According to HSE06@PBE, Si<sub>2</sub>GeO<sub>6</sub> [C2] has a computed VBM–CBM gap of 6.79 eV.

At the HSEsol level, the (11-20) face of GaAlNP [R3m] (3.5 Å film) shows a computed VBM–CBM gap of 3.37 eV.